Simulation summary

(1̄11) facet of monoclinic HfO₂ hydroxylated to 2.3 terminal and 2.3 bridging OH sites per nm², band of the antisymmetric C-F stretch of CF bonded to C and two F (the higher in wavenumber of 2 such; one mode per cell) at the reacting site after the step OH* + CF3COOH → O2CCF3* + H2O, lateral cell size 1.3 nm²
functional: DFT-PBEsol
remark: the product may have lower forms
mean length of the bonds involved in the stretch: 1.335 Å

α-cristobalite SiO₂(101) with a single-silanol density of 4.9 nm⁻², band of the Si-O stretch of OH bonded to Hf and Si (one mode per cell) at the reacting site after the step O-Hf(OMe)3* → O-HfH(OMe)2* + H2C=O (earlier: Hf(OMe)4 monomer binds at O-H and loses OMe as MeOH), lateral cell size 1.6 nm²
functional: rev-vdW-DF2
remark: the product may have lower forms
mean length of the bonds involved in the stretch: 1.687 Å

a-Si₃N₄ surface model with NH₂ and NH terminations (areal densities of 4.3 and 4.3 nm⁻², respectively), band of the Si-N stretch of NH2 bonded to Si (mixed with the motion of the slab's own bonds; the higher in wavenumber of 2 such; 4 modes per cell) at the reacting site before the step N-H* + SiMe3(NMe2) → N-SiMe3* + HNMe2, lateral cell size 1.2 nm²
functional: rev-vdW-DF2
remark: one small patch, and a learned potential made the glass
mean length of the bonds involved in the stretch: 1.740 Å

amorphous InGaZnO₄ with 6.9 OH/nm², band of the O-H stretch of hydrogen-bonded OH bonded to Ga and In (the higher in wavenumber of 2 such; one mode per cell) at the reacting site after the step O-H* + O-WF5* → (O)2WF4* + HF (earlier: WF6 binds at O-H and loses F as HF), lateral cell size 1.2 nm²
functional: DFT-PBEsol
remark: one small patch, and a learned potential made the glass; the product may have lower forms
mean length of the bonds involved in the stretch: 0.987 Å

bare ruthenium (0001) substrate, band of the antisymmetric Ti-Cl stretch of Cl bonded to Ru and Ti (one mode per cell) at the reacting site after the step TiCl3* → TiCl2* + Cl* (earlier: TiCl4 dissociates at its bond to Cl), lateral cell size 1.0 nm²
functional: DFT-PBEsol
remark: the product may have lower forms
mean length of the bonds involved in the stretch: 2.319 Å

otherwise hydrogen-covered silicon (110) face, band of the Ge-H stretch of GeH bonded to Ge and two Si (one mode per cell) at the reacting site after the step GeH4(g) → GeH3* + H* (at two bonded surface atoms (bare Ge and bare Ge)), lateral cell size 1.3 nm²
functional: DFT-PBEsol
remark: the product may have lower forms
mean length of the bonds involved in the stretch: 1.549 Å

bare Ge(100), with buckled dimers (p(2×2)), band of the antisymmetric C-H stretch of CH3 bonded to Si (6 modes per cell) at the reacting site after the step SiMe3(NMe2) → SiMe3* + NMe2*, 1.3 nm² cell
functional: r2SCAN+rVV10
remark: the product may have lower forms
mean length of the bonds involved in the stretch: 1.094 Å
bond-parallel Cartesian force constant k∥ between the two bonded atoms: 30.0 eV/Å²

bare rhodium (111) substrate, band of the Mo-F stretch of F bonded to Mo and Rh (mixed with the skeletal bend at Rh bonded to F and 9 Rh; the lower in wavenumber of 2 such; one mode per cell) at the reacting site after the step MoF6 → MoF5* + F*, lateral cell size 1.0 nm²
functional: rev-vdW-DF2
remark: the product may have lower forms
mean length of the bonds involved in the stretch: 2.055 Å